{"formula": "TaAsTe", "sg": "#129", "xc": "DFT (PBEsol)", "heat of formation [eV atom⁻¹]": -0.13}
{"formula": "PSiF7", "sg": "#2", "xc": "r²SCAN+rVV10", "heat of formation [eV atom⁻¹]": -2.62}
{"formula": "K2PbBr4", "sg": "C2/m", "xc": "vdW-DF3-opt2", "remark": "doubtful: it includes the strain energy of another functional's geometry", "heat of formation [eV atom⁻¹]": -1.62}
{"formula": "Ru8Ge", "sg": "#139", "xc": "DFT (r2SCAN)", "heat of formation [eV atom⁻¹]": 0.06}
{"formula": "SrZrTeO6", "sg": "P312", "xc": "MACE-MPA-0 (machine-learned potential)", "heat of formation [eV atom⁻¹]": -2.50}
{"formula": "Cs2PbF2I4", "sg": "#139", "xc": "SCAN+rVV10", "remark": "doubtful: it includes the strain energy of another functional's geometry", "heat of formation [eV atom⁻¹]": -1.58}
{"formula": "Co3N2", "sg": "#139", "xc": "DFT (r2SCAN)", "remark": "doubtful: it includes the strain energy of another functional's geometry", "heat of formation [eV atom⁻¹]": 0.28}
{"formula": "Cr2Fe", "sg": "#164", "xc": "DFT (PBEsol)", "heat of formation [eV atom⁻¹]": 0.11}
{"formula": "Cu3AsS4", "sg": "#7", "xc": "DFT (PBEsol)", "remark": "doubtful: it relaxed to a cell whose proportions differ from the given one's by over 8%", "heat of formation [eV atom⁻¹]": -0.19, "observed": "Cu3AsS4 (enargite, Pmn21): formation enthalpy = -179 kJ/mol (298.15 K)"}
{"formula": "KSn2As2", "sg": "#166", "xc": "DFT-LDA", "remark": "doubtful: it includes the strain energy of another functional's geometry", "heat of formation [eV atom⁻¹]": -0.33}
{"formula": "MnZn6Ga6", "sg": "#12", "xc": "TPSS", "remark": "doubtful: it includes the strain energy of another functional's geometry", "heat of formation [eV atom⁻¹]": -0.01}
{"formula": "Sc2IrNi2Pt", "sg": "#1", "xc": "DFT (r2SCAN)", "heat of formation [eV atom⁻¹]": -0.78}